Calculated properties

With r2SCAN, we obtain for Ba2TaTiO6 in P4/mmm, #123 an average DOS within approximately ±0.2 eV of the Fermi level of 0.234 states/eV per atom, a G_VRH of 112.0 GPa, an E_Hill of 278.5 GPa, a single-crystal elastic constant C11 of 350.0 GPa, a single-crystal elastic constant C12 of 107.1 GPa and a single-crystal elastic constant C13 of 101.6 GPa. With LDA, we obtain for HfZrSbP in P-6m2 (on the lattice of HfZrAsP) an average DOS within approximately ±0.2 eV of the Fermi level of 0.203 states/eV per atom. With LDA, we obtain for Sr2Ti2Sb2OF2 in I4/mmm, #139 an average DOS within approximately ±0.2 eV of the Fermi level of 0.412 states/eV per atom. Calculations on Pd2AuIn in P4/mmm with rSCAN yield an average DOS within approximately ±0.2 eV of the Fermi level of 0.178 states/eV per atom and a ⟨v_F⟩ of 6.267 10⁵ m/s. With r²SCAN+SOC, we obtain for YZr2Ge4 in Immm, #71 an average DOS within approximately ±0.2 eV of the Fermi level of 0.367 states/eV per atom. Calculations on SrRuAs in P4/nmm, #129 with rVV10 yield an average DOS within approximately ±0.2 eV of the Fermi level of 0.680 states/eV per atom, a G_VRH of 26.12 GPa, an E_Hill of 62.18 GPa, a single-crystal elastic constant C11 of 102.8 GPa, a single-crystal elastic constant C12 of 29.40 GPa and a single-crystal elastic constant C13 of 18.78 GPa. Calculations on Ni3Cd in I4/mmm, #139 with BEEF-vdW yield an average DOS within approximately ±0.2 eV of the Fermi level of 1.042 states/eV per atom, a near-E_F spin polarization of -56.28 % and a maximum site-projected spin moment of 0.354 μ_B. Calculations on NbGeO4 in I-4, #82 (lattice parameters set to VGeO4 values) with HSE06 yield an average DOS within approximately ±0.2 eV of the Fermi level of 0.397 states/eV per atom. Calculations on Cd3SnS3Se in P4/mmm (on the lattice of Cd3ZnS3Se) with WC yield an average DOS within approximately ±0.2 eV of the Fermi level of 0.159 states/eV per atom. With r2SCAN, we obtain for Au2CuIn4 in C2/m, #12 (at 1 GPa) an average DOS within approximately ±0.2 eV of the Fermi level of 0.358 states/eV per atom. With MS1, we obtain for Zn8Sn in I4/mmm, #139 an average DOS within approximately ±0.2 eV of the Fermi level of 0.279 states/eV per atom. Calculations on V4Re in I4/m, #87 (lattice parameters set to Ta4Re values) with PBEsol yield an average DOS within approximately ±0.2 eV of the Fermi level of 1.490 states/eV per atom. With optB88-vdW, we obtain for Hf4AlC2Se in P-6m2, #187 (+1.5% biaxial strain in (0001), no Poisson relaxation) an average DOS within approximately ±0.2 eV of the Fermi level of 0.201 states/eV per atom. With PBEsol, we obtain for palladium monosulfide in P63/mmc, #194 (+2% biaxial strain in (0001), no Poisson relaxation) an average DOS within approximately ±0.2 eV of the Fermi level of 0.528 states/eV per atom, an energy difference ΔE with respect to the unstrained lattice of 11.15 meV/atom and an average of the two in-plane principal stresses (tension taken as positive) of 5.556 GPa. With PBEsol, we obtain for Cs2PF6 in Fm-3m, #225 (remark: doubtful: the average over energy may be far from the value at the Fermi level itself, and can even change the other way) an average DOS within approximately ±0.2 eV of the Fermi level of 0.472 states/eV per atom. With LDA, we obtain for SrMg2Pd in Cmcm, #63 an average DOS within approximately ±0.2 eV of the Fermi level of 0.597 states/eV per atom. Calculations on Cd5Sn3 in P4/mmm (on the lattice of In5Sn3) with WC (remark: doubtful) yield an average DOS within approximately ±0.2 eV of the Fermi level of 0.442 states/eV per atom. Calculations on Ba2ScN4 in I4/mmm, #139 (lattice parameters set to Ba2ScO4 values) with BLYP yield an average DOS within approximately ±0.2 eV of the Fermi level of 0.980 states/eV per atom. Calculations on Y2Mn2Ga2B in C2/m (+1% biaxial strain in the (100) plane, other dimensions held) with r²SCAN+SOC yield an average DOS within approximately ±0.2 eV of the Fermi level of 0.600 states/eV per atom. With PBEsol, we obtain for delta′-dititanium nitride (under uniaxial strain of -1.2% in the [001] direction) an average DOS within approximately ±0.2 eV of the Fermi level of 0.436 states/eV per atom, an energy difference ΔE with respect to the unstrained lattice of 1.669 meV/atom and an applied uniaxial stress (σ > 0 for tension) of -3.403 GPa. With r2SCAN, we obtain for ScCo2Ga4 in I4/mmm (at 8 GPa) an average DOS within approximately ±0.2 eV of the Fermi level of 0.557 states/eV per atom, a near-E_F spin polarization of -2.43 % and a maximum site-projected spin moment of 0.251 μ_B. With HSE06, we obtain for Y3Co2Zn in P4/mmm an average DOS within approximately ±0.2 eV of the Fermi level of 0.483 states/eV per atom, a near-E_F spin polarization of 16.11 % and a maximum site-projected spin moment of 1.676 μ_B. With HSE06, we obtain for HfWAg in P4/nmm, #129 an average DOS within approximately ±0.2 eV of the Fermi level of 0.349 states/eV per atom. Calculations on Li3Sn in Fm-3m, #225 with PBEsol yield an average DOS within approximately ±0.2 eV of the Fermi level of 0.321 states/eV per atom, a ⟨v_F⟩ of 8.210 10⁵ m/s, a G_VRH of 21.18 GPa, an E_Hill of 51.65 GPa, a single-crystal elastic constant C11 of 42.02 GPa and a single-crystal elastic constant C12 of 25.03 GPa.